[RPBE ΔSCF on r2SCAN+rVV10 geometries] clean Rh(111), surface Rh atom (bonded to 9 Rh, and to C of the adsorbate; 0.1 Å above the adsorbate-free surface's top heavy atom; one of 2 alike) beside reacted thiophene (rearranged), coverage = 1.01/nm2 (remark: its lab check passed, but had no case like this; other products may be lower): core-level Rh 3d5/2 binding energy (from the Fermi level, calibrated to one measured line) = 307.04 eV, core-level Rh 3d5/2 binding-energy shift (relative to the substrate's own line) = -0.18 eV